DFT-PBEsol predicts that trigonal yttrium copper sulfide (YCuS2) in P3m1, #156 has a hole mass (harmonic mean over directions) of 0.408 m_e, a shear modulus (Hill average) of 37.44 GPa, a Young's modulus (Hill average) of 97.97 GPa, an elastic constant C11 of 149.4 GPa and an elastic constant C12 of 50.49 GPa. r²SCAN+rVV10 gives a nanosheet of trigonal Y2CI2 in P-3m1, #164 (2L) a hole mass (harmonic mean over directions) of 0.367 m_e. DFT-r2SCAN predicts that monoclinic Ag2N2C2SO in Pm, #6 has a hole mass (harmonic mean over directions) of 0.806 m_e. TASK gives a nanosheet of rhombohedral zirconium selenide (ZrSe2) in R-3m, #166 (1-layer-thick film) a hole mass (harmonic mean over directions) of 0.227 m_e. DFT (LDA) predicts that monoclinic BiAs3S6 in P2_1/m, #11 has a hole mass (harmonic mean over directions) of 0.759 m_e. DFT-r2SCAN gives Ag2Cd4InGaSe8 in Amm2 a hole mass (harmonic mean over directions) of 0.249 m_e and an energy of mixing from AgCd2GaSe4 and AgCd2InSe4 in the I-42m structure of 2.941 meV/atom. DFT-r2SCAN predicts that trigonal thallium cadmium chromium chloride (TlCdCrCl6) in P312, #149 (remark: doubtful) has a hole mass (harmonic mean over directions) of 5.980 m_e. DFT-r2SCAN gives Cs4H3Br in Pmmm (remark: doubtful) a hole mass (harmonic mean over directions) of 0.987 m_e. DFT-r2SCAN predicts that tetragonal PdTl2Br4Cl2 in I4/mmm, #139 (remark: doubtful) has a hole mass (harmonic mean over directions) of 1.050 m_e. DFT-PBEsol predicts that monoclinic BeZnCd2SeTe3 in Cm, #8 has a hole mass (harmonic mean over directions) of 0.230 m_e, a shear modulus (Hill average) of 19.65 GPa, a Young's modulus (Hill average) of 52.01 GPa, a highest zone-centre vibration of the computed cell of 427.8 cm⁻¹, an energy of mixing from BeZn3SeTe3 and BeCd3SeTe3 in the Cm structure of 6.857 meV/atom and a Poisson's ratio (Hill average) of 0.323. AM05 predicts that orthorhombic Cs4Ca2Cl4I3Br in Amm2, #38 (remark: doubtful) has a hole mass (harmonic mean over directions) of 1.520 m_e. DFT-r2SCAN predicts that monoclinic Ba3SrCu2Si4O14 in Cm, #8 (remark: doubtful) has a hole mass (harmonic mean over directions) of 2.362 m_e. r²SCAN+rVV10 predicts that orthorhombic calcium zinc sulfide (CaZnS2) in Pmmn, #59 has a hole mass (harmonic mean over directions) of 0.489 m_e. r²SCAN+D3(BJ) predicts that monoclinic aluminum gallium sulfide (Al2GaS3) in C2/m, #12 has a hole mass (harmonic mean over directions) of 1.786 m_e and an energy of mixing from GaS and AlS in the C2/m structure of -9.865 meV/atom. DFT-r2SCAN gives orthorhombic CsRb3Cd2Sn2Te8 in P222, #16 a hole mass (harmonic mean over directions) of 0.667 m_e and an energy of mixing from Rb2CdSnTe4 and Cs2CdSnTe4 in the I-42m structure of 2.010 meV/atom. DFT-r2SCAN gives rhombohedral Li2TlAsI6 in R-3, #148 a hole mass (harmonic mean over directions) of 0.472 m_e.